* BiCd₂AcO₆ [R3], gold dopant on a cadmium site (Au_Cd) (site 2 of 2), substitution level 1/6: SG4 substitution energy 2.73 eV